First-principles data

1. BaSn2O3 in Pnna, #52: r²SCAN shifted to the HSE06 gap refractive index at long wavelengths 2.33, electronic permittivity 5.41, refractive index at 589 nm 2.70, birefringence at long wavelengths 0.057, birefringence at 589 nm 0.225, onset of direct absorption at 1 per μm 1.96 eV
2. Sc2RuAl in P4/mmm: r²SCAN plasma frequency 4.35 eV, rms Fermi velocity 5.68 ×10⁵ m/s, resistivity times mean free path 15.1 ×10⁻¹⁶ Ω m², lowest plasma frequency 4.15 eV, highest plasma frequency 4.45 eV, resistivity times mean free path along best axis 14.0 ×10⁻¹⁶ Ω m²
3. ordered Cu4Te0.5S2.5 in F-43m, #216: r²SCAN states at the Fermi level per eV per atom of its element (Cu 3d) 0.23, states at the Fermi level per eV per atom of its element (Te 5s) 0.005, states at the Fermi level per eV per atom of its element (Te 5p) 0.53, states at the Fermi level per eV per atom of its element (S 3p) 0.30
4. ordered Sn0.2Ge0.8Te0.8Se0.2 in R3m, #160: r²SCAN+rVV10 gap slope with pressure -38.1 meV/GPa, theoretical gap slope with log volume 1.30 eV, theoretical least direct gap slope with log volume 3.26 eV, hydrostatic bulk modulus 34.1 GPa